Pb3Zn2S4Se in R3m
functional: PET-OMat-S (machine-learned potential)
remark: doubtful: it relaxed to a cell whose proportions differ from the given one's by over 8%
ΔE_f: -0.48 eV atom⁻¹

AlAs2In in P3m1
functional: HSE06 hybrid DFT
computed direct band gap: 1.135 eV

CoPt2Si4Ti2 in P-3m1
functional: r²SCAN+rVV10
cell volume per atom: 15.5 Å3/atom

Bi2IS4Sc in C2/m
functional: PET-MAD-S 1.6 (machine-learned potential)
ΔE_f: -1.04 eV atom⁻¹

LaNaSSrTe2 in Cmcm
functional: HSE06 hybrid DFT
remark: doubtful: it includes the strain energy of another functional's geometry
ΔE_f: -1.71 eV atom⁻¹

AgBaBi2Cu in P4/nmm
functional: r2SCAN meta-GGA
cell volume per atom: 27.3 Å3/atom

W4Ni in I4/m
functional: DFT (PBEsol)
computed band gap: 0.00 eV

HgPb2S5Sn2 in Cm, ε_biax = +1.5% in the (001) plane, all other strains zero
functional: HSE06 hybrid DFT
computed direct band gap: 1.137 eV
orientationally averaged effective hole mass (harmonic average): 0.414 m_0
energy relative to the unstrained structure: 2.637 meV atom⁻¹
direction-averaged in-plane stress σ_ip (positive for tension): 1.105 GPa

MnCo2Al in Fm-3m, +0.75% biaxial strain in the (001) plane
functional: TASK
DOS near E_F (about ±0.2 eV): 0.685 states/eV per atom
average Fermi velocity: 3.183 10⁵ m/s
near-E_F spin polarization: -36.77 %
largest on-site spin moment: 3.302 Bohr magnetons

S8TiW3 in P-6m2
functional: r²SCAN+D3(BJ)
DOS near E_F (about ±0.4 eV): 0.141 states/eV per atom

MnNi2 in P-3m1
functional: r2SCAN meta-GGA
remark: not the ground state
magnetization M: 1.68 μ_B/atom

NiOsZr6 in I4/mmm
functional: MACE-MPA-0 (machine-learned potential)
remark: without LO-TO splitting
ω_max(Γ): 172 cm^-1

Hf2Ni3Si4 in P-3m1
functional: r2SCAN meta-GGA
reflectance R at λ = 589 nm: 48.95 %
refractive index at 589 nm: 3.816
absorption index k at 589 nm: 2.589
refractive index at 193 nm: 1.705
absorption index k at 193 nm: 2.801

AlCr in Pm-3m
functional: DFT (PBEsol)
remark: not the ground state
cell volume per atom: 13.5 Å3/atom

LiNaS4V2 in P-3m1
functional: PET-OMAD-S (machine-learned potential)
cell volume per atom: 14.9 Å3/atom

ZrNi4S4 in I-42m
functional: DFT (PBEsol)
remark: without LO-TO splitting
ω_max(Γ): 471 cm^-1